r2SCAN+rVV10 run on fluorinated monoclinic HfO₂(-111) surface (18.3 F/nm²), C atom (bonded to O and Co; C-O 1.18 Å, C-Co 1.67 Å) of intact adsorbed CoCp(CO)2, coverage 0.76 per nm² (remark: the surface is metastable, as it has a lower form; a bond of the surface opens) finished: height above the adsorbate-free surface's top heavy atom = 1.0 Å
rev-vdW-DF2 run on CH₃CH₂O on Rh(111) in the presence of preadsorbed EtCp (1.9 ligands/nm²), 1.57 nm² cell (remark: this method missed its lab check on clean surfaces; the clean surface's cell may differ in width) finished: change in adsorption energy from the clean surface (positive if weaker) = 0.23 eV
optB88-vdW on rev-vdW-DF2 geometries run on clean monoclinic WO₃(001), ordered monolayer of the thiol C11H25NS (R-SH → RS* + H*, R = 11-aminoundecyl, H* on a surface anion) (remark: not checked against measurements; a small difference, which magnifies errors; at one density or more, protons moved, so the layer isn't quite the equation's product) finished: reaction energy per added molecule (on going from 1.84 to 3.69 per nm², negative if favourable) = -2.4 eV
harmonic transition-state theory on r2SCAN+rVV10//rev-vdW-DF2 run on SiH₃N(CH₃)₂* dissociation to N(CH₃)₂* and SiH₃* on the Si-terminated Mo₃Si(110) surface at a precoverage of 17.7 Mo nm⁻², 1.35 nm² cell (remark: the same calculation in rev-vdW-DF2 missed its lab check on clean surfaces' barriers; it may split as it lands; may be too fast, as any rise to the separated fragments isn't counted; further bonds break past the saddle) finished: log10 of the forward rate constant in s⁻¹ (200 °C) = 12.3, log10 of the forward rate constant in s⁻¹ (300 °C) = 12.5, log10 of the forward rate constant in s⁻¹ (400 °C) = 12.7
RPBE//rev-vdW-DF2 run on the reaction IrF* → Ir* + F* on Ir(111) precovered with 3.9 N per nm², 1.03 nm² cell (remark: this method puts whole depositions too far uphill) finished: reaction energy (each species adsorbed separately) = 1.19 eV
harmonic transition-state theory on r2SCAN+rVV10//rev-vdW-DF2 run on surface reaction CH₃CH₂CH₂CH₃_ads → CH₃CH₂CH₂CH₂_ads + H_ads on C54-type TiSi₂(131) terminated by both Si and Ti atoms (axis convention a < b < c) (remark: the same calculation in rev-vdW-DF2 missed its lab check on barriers; the barrier may be too low, as DFT didn't follow the whole path) finished: log10 of the forward rate constant in s⁻¹ (200 °C) = 4.8, log10 of the forward rate constant in s⁻¹ (300 °C) = 6.2, log10 of the forward rate constant in s⁻¹ (400 °C) = 7.1, log10 of the backward rate constant in s⁻¹ (300 °C, per site at unit coverages) = 7.8, log10 of the reaction probability per collision from the gas (300 °C) = -3.5
r2SCAN+rVV10//rev-vdW-DF2 run on the reaction AlH(N(CH3)2)2* → Al(N(CH3)2)2* + H* on Al/Cu-terminated θ-CuAl2(101) (remark: this method puts whole depositions too far uphill) finished: reaction energy (each species adsorbed separately) = 0.07 eV
LAK on r2SCAN geometries run on amorphous indium-gallium oxide (3:1 In:Ga), O atom (neighbours Ga at 1.85 Å (which has 4 O), In at 2.14 Å (5 O), In at 2.18 Å (5 O); 2.61 Å from the defect) at an O vacancy (charge 0; the missing O was bonded to 3 In and 1 Ga; nearest metals In at 1.5 Å, In at 2.4 Å, Ga at 2.5 Å, In at 2.6 Å and In at 2.8 Å) (remark: such values missed their lab check; a learned potential made the glass; it may ionize in a larger cell; includes a lasting rearrangement of the glass) finished: quadrupole coupling C_Q of ¹⁷O = 4.64 MHz, field-gradient asymmetry η = 0.41
harmonic transition-state theory on r2SCAN+rVV10//rev-vdW-DF2 run on surface reaction Si(CH₃)₂(OC(CH₃)(CHC(CH₃)(O)))(ads) → Si(CH₃)(OC(CH₃)(CHC(CH₃)(O)))(ads) + CH₃(ads) on Cu(111) (remark: the same calculation in rev-vdW-DF2 missed its lab check on barriers) finished: log10 of the forward rate constant in s⁻¹ (200 °C) = 1.4, log10 of the forward rate constant in s⁻¹ (300 °C) = 3.4, log10 of the forward rate constant in s⁻¹ (400 °C) = 4.9, log10 of the backward rate constant in s⁻¹ (300 °C, per site at unit coverages) = 8.6
r²SCAN run on a-Ga₂O₃, O atom (bonded to 3 Ga; 2.68 Å from the defect) at interstitial H (charge +1; as a hydroxyl; nearest metals Ga at 2.3 Å, Ga at 2.4 Å, Ga at 2.7 Å, Ga at 2.7 Å and Ga at 3.0 Å) (remark: such values missed their lab check; a learned potential made the glass) finished: quadrupole coupling C_Q of ¹⁷O = 5.60 MHz, field-gradient asymmetry η = 0.13
PBEsol on r2SCAN geometries run on Ru₂Al₃ [I4/mmm], potassium diffusion via vacancies, on Al's site, paired with a vacancy of Al (remark: not checked against measurements; an upper bound; activation energies built on it missed their lab check) finished: migration barrier (within the (001) plane) = 1.95 eV, upper bound on the migration barrier (in all three dimensions) = 3.88 eV
B3LYP-D4/C-PCM run on the aqueous oxidation of the Ge-Ge bond of Ge(GeH3)3-GeH3 (a cluster model of germanium) by ClO⁻, 3 further explicit waters, etchant at 1 mol/L, one-step oxidation (remark: this method missed its lab check; only the oxidant's O transfer was searched, and its Cl transfer may be much faster; ωB97M-V's barriers for Ge and SiGe are far above those from measured etch rates) finished: Gibbs energy rise at 25 °C (between the two points that set ωB97M-V's barrier) = 99.9 kJ/mol
RPBE//rev-vdW-DF2 run on SiH₄* → SiH₃* + H* on tetragonal WSi₂(112), Si-terminated, 4.8 CH₃ nm⁻² precoverage, 1.24 nm² cell (remark: the saddle is mainly another motion than the bond's breaking; it binds differently on the clean surface) finished: energy of the transition state less that on the clean surface, both relative to the gas = 0.81 eV
ωB97M-V/SMD//B3LYP-D4 run on the aqueous cleavage of the Si-N bond of Si(CH3)(OH)2-NHSiH3 (a cluster model of SiCN) by HF2⁻ with NH4⁺, 3 further explicit waters, etchant at 1 mol/L, its parts already together, an alternative to the lowest path found, associative path (remark: this method missed its lab check; ωB97M-V's Si-N barriers are far below those from measured etch rates) finished: Gibbs energy barrier at 25 °C (largest rise from the reactants or any minimum reached first) = 69.0 kJ/mol
r2SCAN+rVV10 run on α-cristobalite SiO2(101) with 4.9 single silanols per nm², Si atom (in C4H12NOSi; bonded to H, O and N, and to O of the surface) of the adsorbed product of the step O-SiH2(NHtBu)* + OH → O-SiH(NHtBu)(OH)* + H (earlier: SiH2(NHtBu)2 binds at O-H and loses NHtBu as tBuNH2), coverage 0.61 per nm² (remark: the product may have lower forms) finished: bond length Si-H = 1.47 Å, bond length Si-O = 1.64 Å, bond length Si-N = 1.74 Å, bond length Si-O (to the surface) = 1.63 Å, height above the adsorbate-free surface's top heavy atom = 1.4 Å
r2SCAN + Kubo-Greenwood on PBEsol geometries run on TaC [Fm-3m], Mo randomly substituted for Ta, 12.0 per 100 lattice sites, or 24% of the Ta sites, atoms at rest, averaged over directions finished: residual resistivity = 74.0 μΩ cm, residual resistivity per defect concentration = 6.2 μΩ cm per % of sites
LDA run on AbBcA BaCcB → AbBcA CbAaC slide of an α-In₂Se₃-type Al₂Te₃ bilayer, upper layer fourfold side up, lower fourfold side down, sites lettered from the bottom, anions in capitals (remark: not checked against measurements) finished: lattice constant (fixed at the lone layer's) = 4.035 Å, change in the electrostatic potential step (vacuum above minus below) = -129.5 mV, switchable 2D polarization (half the magnitude of the change in the vertical dipole per area) = 0.573 pC/m, peak interlayer shear stress = 346 MPa, 2D elastic constant C11 of one layer = 80.4 N/m, 2D elastic constant C12 of one layer = 27.4 N/m
r²SCAN run on oxygen vacancy after N addition in the near-interface region of Al₂O₃ (amorphous) on In₂O₃(001) (bixbyite), 1.2 Å into the amorphous Al2O3 from interface 1 (remark: one site in one model; shallow levels aren't counted; the passivant doesn't stay bonded at the defect; includes a wider rearrangement of the stack; a more oxidized form may be more stable) finished: stable charge with the Fermi level at the VBM of bixbyite In2O3 = 5 e
r²SCAN run on 3C-SiC [F-43m], chromium dopant on a silicon site (Cr_Si), charge +1, 1 unpaired electron finished: displacement of Cr from the lattice site = 0.00 Å
ωB97X-D3(BJ) run on gas-phase ligand-exchange reaction W(CH₃)₆ + AlH₃ → WH(CH₃)₅ + AlH₂(CH₃) finished: W-H distance (new bond in the first product) = 1.68 Å, W-H Mayer bond order (new bond in the first product) = 0.91, Hirshfeld charge on the W in the first product = 0.58 e, Al-C distance (new bond in the second product) = 1.95 Å, Al-C Mayer bond order (new bond in the second product) = 1.07, Hirshfeld charge on the Al in the second product = 0.52 e
LAK with a full core hole on r2SCAN geometries run on amorphous In-Ga oxide (In:Ga = 2:1), O atom (neighbours In at 2.08 Å (which has 5 O), In at 2.09 Å (5 O), In at 2.24 Å (6 O); 2.63 Å from the defect) at an O vacancy (charge +2; the missing O was bonded to 2 In and 1 Ga; nearest metals Ga at 2.1 Å, In at 2.3 Å, In at 2.4 Å, In at 3.4 Å and In at 3.6 Å), 1 eV broadening, energy scale calibrated to ZnO's measured peak (remark: such values missed their lab check; a learned potential made the glass) finished: onset of the O K-edge absorption (where the cross-section reaches 0.25 Mb) = 530.92 eV, centroid of the O K-edge absorption (over 528 to 548 eV) = 537.98 eV, peak energy of the O K-edge absorption (1st of 4 peaks) = 533.0 eV, peak energy of the O K-edge absorption (2nd of 4 peaks) = 538.0 eV, peak energy of the O K-edge absorption (3rd of 4 peaks) = 543.6 eV, peak energy of the O K-edge absorption (4th of 4 peaks) = 546.5 eV
r²SCAN run on zinc blende Zn₀.₆₇Mg₀.₃₃O doped with 4.17% Ca on the cation sites, stress-free, one quasi-random Zn30Mg16Ca2O48 cell (remark: not checked against measurements) finished: energy relative to the wurtzite phase = 31.0 meV per formula unit
TASK run on arsenic vacancy (V_As) in the vicinity of the Al₂O₃/In₀.₅Ga₀.₅As(110) interface, 9.1 Å into the In0.5Ga0.5As from interface 2, the lower (110) face of In0.5Ga0.5As against Al2O3, at a site bonded to 2 Ga + 2 In (remark: one site in one model; one charge is only metastable; the same calculation in HSE06 missed its lab check) finished: transition level above valence band of In0.5Ga0.5As (+3/+2) = -0.33 eV, transition level above valence band of In0.5Ga0.5As (+3/+1) = -0.62 eV, transition level above valence band of In0.5Ga0.5As (+2/+1) = -0.90 eV, transition level above valence band of In0.5Ga0.5As (-1/-2) = 1.17 eV
r²SCAN run on amorphous 3:1:1 indium-gallium-zinc oxide, Zn atom (neighbours O at 2.00, 2.02, 2.05 and 2.11 Å; H at 1.72 Å; nearest metal In at 2.81 Å; 1.72 Å from the defect) at interstitial H (charge -1; as H on metal; nearest metals Zn at 1.7 Å, In at 1.8 Å, Zn at 2.8 Å, Ga at 3.1 Å and In at 3.2 Å) (remark: such values missed their lab check; a learned potential made the glass; usually not the lowest form at this charge; the sign means little, as η is near 1) finished: quadrupole coupling C_Q of ⁶⁷Zn = -9.6 MHz, field-gradient asymmetry η = 0.89
HSE06 run on Si, interstitial oxygen next to a substitutional tellurium atom (Oᵢ–Te_Si), net spin 0 μB at charge +2 and 1 μB at charge +1 (remark: such barriers missed their lab check, and real ones can be far lower) finished: Marcus capture barrier (electron capture at charge +2) = 0.84 eV
r2SCAN+rVV10 run on clean hexagonal La₂O₃(0001), F atom (bonded to 3 La of the surface; F-surface La 2.38 to 2.65 Å) of reacted hexafluorobutadiene (split into 3 × F (on La) and C4F3 (on La and O)), coverage 0.83 per nm² (remark: other products may be lower) finished: height above the adsorbate-free surface's top heavy atom = 0.3 Å
PBEsol run on polar o-Hf₀.₅Zr₀.₅O₂ with 6.25% of the cations replaced by Mg and 3.12% of the O sites left vacant as compensation, clamped to the polar phase's (111) plane at 0% biaxial strain, in its own lowest orientation, one quasi-random Hf15Zr15Mg2O62 cell (remark: not checked against measurements) finished: energy relative to the polar Pca21 film = 0.0 meV per formula unit
PBEsol on HSE06 geometries run on ordered Hf₀.₅Zr₀.₅O₂ [Pc], fluorine dopant on an oxygen site next to a fluorine dopant on an oxygen site (F_O–F_O), polar orthorhombic phase, Hf and Zr in alternate (001) planes, charge +1, spin 1/2, on the O site with 1 Hf and 2 Zr at a mean 2.11 Å and the O site with 2 Hf and 1 Zr at a mean 2.11 Å, about C1 symmetry, nucleus: Hf with 7 O at 2.06 to 2.32 Å, 3.27 Å from the atom with the most spin (remark: this charge is never the stable one) finished: net spin on the atom (in its Voronoi cell) = 0.068 electrons
B3LYP-D4/C-PCM run on reaction in which HF, acting with HCl, splits the Si–O bond of Si(CH₃)₂(OH)–OSi(OH)₃ (a cluster model of a low-dielectric-constant organosilicate) in water, 3 further explicit waters, etchant at 1 mol/L, its parts already together, associative path (remark: this method missed its lab check) finished: Gibbs energy rise at 25 °C (between the two points that set ωB97M-V's barrier) = 61.4 kJ/mol
r²SCAN run on amorphous gallium-zinc oxide (1:1 Ga:Zn), Zn atom (neighbours O at 1.97, 1.98 and 2.06 Å; H at 1.62 Å; nearest metal Ga at 3.02 Å; 1.62 Å from the defect) at interstitial H (charge -1; as H on metal; nearest metals Zn at 1.6 Å, Zn at 1.7 Å, Ga at 3.2 Å, Ga at 3.2 Å and Ga at 3.5 Å) (remark: such values missed their lab check; a learned potential made the glass; usually not the lowest form at this charge; includes a lasting rearrangement of the glass) finished: quadrupole coupling C_Q of ⁶⁷Zn = -22.5 MHz, field-gradient asymmetry η = 0.66
HSE06 on r2SCAN+rVV10 geometries run on Y-doped antipolar orthorhombic Pbca ZrO₂ with 12.5% Y on the cation sites and 3.12% charge-compensating O vacancies on the O sites, clamped to the polar phase's (001) plane at +2% biaxial strain, in its own lowest orientation, one quasi-random Zr28Y4O62 cell (remark: not checked against measurements; a more distorted form of the stress-free polar phase is lower) finished: energy relative to the polar Pca21 film = -23.0 meV per formula unit
rev-vdW-DF2 run on β-Si₃N₄(0001) covered with NH₂ (6.0 nm⁻²) and NH (6.0 nm⁻²), band of the symmetric N-H stretch of NH2 bonded to Hf (the lower in wavenumber of 2 such; one mode per cell) at the reacting site after the step N-H* + N-Hf(NH2)3* → (N)2Hf(NH2)2* + NH3 (earlier: HfCl4 binds at N-H and loses Cl as HCl, then NH3 replaces the grafted group's Cl with NH2, releasing HCl (three times)), 1.5 nm² cell (remark: not checked against measurements; the product may have lower forms) finished: infrared intensity (per cell, field normal to the surface) = 0.2 km/mol